Task: estimate the r²SCAN result for PdLi4 (Immm, #71).
Answer: elastic Debye temperature 272.6 K